DFT results

| compound | system | functional | remark | energy of the strained cell relative to the stress-free cell [meV per formula unit] | average in-plane stress (tensile positive) [GPa] |
|---|---|---|---|---|---|
| perovskite modification of PbTiO3 | epitaxial (111) film at 0% misfit strain, monoclinic Cm | DFT-LDA | not checked against measurements | 12.3 | 1.2 |